{"compound": "Mo-Ta-W compound MoTaW2", "space_group": "#35", "method": "GGA-PBEsol", "density of states within about 0.2 eV of the Fermi level [states/eV per atom]": 0.388, "mean Fermi velocity [10⁵ m/s]": 7.375, "Drude plasma energy (mean over directions) [eV]": 6.907, "resistivity times mean free path, ρλ (mean over directions) [10⁻¹⁶ Ω m²]": 9.427}
{"compound": "tantalum tungsten molybdenum phosphide (TaWMo2P4)", "space_group": "#25", "method": "MS2", "density of states within about 0.2 eV of the Fermi level [states/eV per atom]": 0.369}
{"compound": "WSnS3Se", "space_group": "#156", "system": "biaxially strained by +1% in the (0001) plane", "method": "PBE+D3(BJ)", "density of states within about 0.2 eV of the Fermi level [states/eV per atom]": 0.273, "energy relative to the unstrained cell [meV/atom]": 2.548, "mean in-plane stress, positive in tension [GPa]": 1.577}
{"compound": "Al-Cu compound Al2Cu", "space_group": "#164", "system": "biaxially strained by +2.4% in the (0001) plane", "method": "r²SCAN+rVV10", "density of states within about 0.2 eV of the Fermi level [states/eV per atom]": 0.229}
{"compound": "LaYRu4Sb4", "space_group": "C2/m", "system": "+0.75% uniaxial strain along [001]", "method": "RPBE", "density of states within about 0.2 eV of the Fermi level [states/eV per atom]": 0.471}
{"compound": "TiN", "space_group": "P63/mmc", "method": "GGA-PBEsol", "density of states within about 0.2 eV of the Fermi level [states/eV per atom]": 0.565}
{"compound": "Sr-Ca-Mn-Bi compound SrCaMn2Bi4", "space_group": "#99", "system": "uniaxial strain ε = -1.2% along [100]", "method": "GGA-PBEsol", "remark": "not the ground state; doubtful", "density of states within about 0.2 eV of the Fermi level [states/eV per atom]": 0.643}
{"compound": "TiRu3Al6", "space_group": "Amm2", "system": "at 20 GPa", "method": "rev-vdW-DF2", "density of states within about 0.2 eV of the Fermi level [states/eV per atom]": 0.377}
{"compound": "Li-Al compound Li3Al2", "space_group": "#166", "system": "under biaxial strain of +3.6% in the (11-20) plane, other dimensions fixed", "method": "GGA-PBE", "density of states within about 0.2 eV of the Fermi level [states/eV per atom]": 0.203, "energy relative to the unstrained cell [meV/atom]": 11.85, "mean in-plane stress, positive in tension [GPa]": 3.159}
{"compound": "titanium niobium silicide (TiNbSi4)", "space_group": "#139", "method": "WC", "density of states within about 0.2 eV of the Fermi level [states/eV per atom]": 0.644}
{"compound": "NbP", "space_group": "P63/mmc", "method": "GGA-PBE", "density of states within about 0.2 eV of the Fermi level [states/eV per atom]": 0.666, "mean Fermi velocity [10⁵ m/s]": 3.539}
{"compound": "ordered TiGa0.5Al0.5", "space_group": "#47", "system": "biaxially strained by +2% in the (001) plane", "method": "GGA-PBE", "density of states within about 0.2 eV of the Fermi level [states/eV per atom]": 0.862, "energy relative to the unstrained cell [meV/atom]": 7.792, "mean in-plane stress, positive in tension [GPa]": 4.136}
{"compound": "ZrAl3-type MgPd3", "method": "LAK", "density of states within about 0.2 eV of the Fermi level [states/eV per atom]": 0.795}
{"compound": "tantalum lead sulfide (TaPbS2)", "space_group": "#194", "method": "AM05", "remark": "doubtful", "density of states within about 0.2 eV of the Fermi level [states/eV per atom]": 0.364}
{"compound": "bismuth ruthenium oxide (BiRuO3)", "space_group": "#161", "method": "GGA-PBEsol", "density of states within about 0.2 eV of the Fermi level [states/eV per atom]": 0.617}
{"compound": "niobium titanium molybdenum nitride (NbTiMoN3)", "space_group": "#38", "system": "biaxially strained by -1.6% in the (001) plane", "method": "optB88-vdW", "density of states within about 0.2 eV of the Fermi level [states/eV per atom]": 0.161, "energy relative to the unstrained cell [meV/atom]": 12.75, "mean in-plane stress, positive in tension [GPa]": -12.38}
{"compound": "Si5C3Ge2", "space_group": "#160", "system": "biaxially strained by +0.5% in the (0001) plane", "method": "GGA-PBEsol", "density of states within about 0.2 eV of the Fermi level [states/eV per atom]": 0.228}
{"compound": "In2GaP2As", "space_group": "#164", "method": "GGA-PBE", "density of states within about 0.2 eV of the Fermi level [states/eV per atom]": 0.452}
{"compound": "ordered Pt2Ge0.5Si0.5", "space_group": "#187", "method": "GGA-PBEsol", "density of states within about 0.2 eV of the Fermi level [states/eV per atom]": 0.453}
{"compound": "iron selenide (FeSe)", "system": "2D form, same cell size and shape as FeTe", "method": "GGA-PBEsol", "remark": "doubtful", "density of states within about 0.2 eV of the Fermi level [states/eV per atom]": 0.717}
{"compound": "Cr2CN", "space_group": "#166", "system": "ferromagnetic", "method": "r²SCAN", "density of states within about 0.2 eV of the Fermi level [states/eV per atom]": 0.528, "mean Fermi velocity [10⁵ m/s]": 3.079, "spin polarisation near the Fermi level [%]": 70.42, "largest spin moment on one atom [μB]": 2.426}
{"compound": "Yb-Au-In compound YbAu2In", "space_group": "#225", "method": "GGA-PBEsol", "remark": "doubtful", "density of states within about 0.2 eV of the Fermi level [states/eV per atom]": 0.370, "mean Fermi velocity [10⁵ m/s]": 10.05}
{"compound": "Ag-In-Sn compound AgInSn", "space_group": "#107", "method": "GGA-PBEsol", "remark": "doubtful", "density of states within about 0.2 eV of the Fermi level [states/eV per atom]": 0.459, "mean Fermi velocity [10⁵ m/s]": 10.62}
{"compound": "tantalum tungsten nitride (TaWN2)", "space_group": "#187", "method": "DFT-LDA", "density of states within about 0.2 eV of the Fermi level [states/eV per atom]": 0.402, "mean Fermi velocity [10⁵ m/s]": 5.762}
{"compound": "NbWS2Se2", "space_group": "P3m1", "method": "DFT-LDA", "density of states within about 0.2 eV of the Fermi level [states/eV per atom]": 0.455}
{"compound": "Ba2RuNbO6", "space_group": "Fm-3m", "method": "r²SCAN", "density of states within about 0.2 eV of the Fermi level [states/eV per atom]": 0.329, "spin polarisation near the Fermi level [%]": -99.90, "largest spin moment on one atom [μB]": 0.813}
{"compound": "titanium sulfide (TiS2)", "space_group": "#164", "system": "biaxially strained by +1.5% in the (0001) plane", "method": "GGA-PBEsol", "remark": "doubtful", "density of states within about 0.2 eV of the Fermi level [states/eV per atom]": 0.172}
{"compound": "ordered Co2Ge0.5Si0.5", "space_group": "#166", "method": "GGA-PBE", "density of states within about 0.2 eV of the Fermi level [states/eV per atom]": 1.383, "spin polarisation near the Fermi level [%]": -44.80, "largest spin moment on one atom [μB]": 0.467}
{"compound": "iron indium phosphide (Fe2InP)", "space_group": "#4", "system": "under biaxial strain of -2.4% in the (100) plane, other dimensions fixed", "method": "GGA-PBEsol", "density of states within about 0.2 eV of the Fermi level [states/eV per atom]": 0.677, "spin polarisation near the Fermi level [%]": -66.01, "largest spin moment on one atom [μB]": 1.345, "mean in-plane stress, positive in tension [GPa]": -7.657}
{"compound": "delafossite PtCoO2", "system": "uniaxial strain ε = -3% along [11-20]", "method": "r²SCAN", "density of states within about 0.2 eV of the Fermi level [states/eV per atom]": 0.136, "uniaxial stress, positive in tension [GPa]": -9.899}
{"compound": "fcc Fe", "space_group": "Fm-3m", "method": "GGA-PBEsol", "remark": "not the ground state", "density of states within about 0.2 eV of the Fermi level [states/eV per atom]": 1.638, "mean Fermi velocity [10⁵ m/s]": 3.706, "largest spin moment on one atom [μB]": 0.000, "measured": "ordered moment 0.7 μB (γ (fcc), for Fe, approximate, metastable γ-Fe at low temperature)"}
{"compound": "LaFeSe3", "space_group": "Pm-3m", "method": "DFT-LDA", "density of states within about 0.2 eV of the Fermi level [states/eV per atom]": 1.094, "spin polarisation near the Fermi level [%]": -69.01, "largest spin moment on one atom [μB]": 2.116}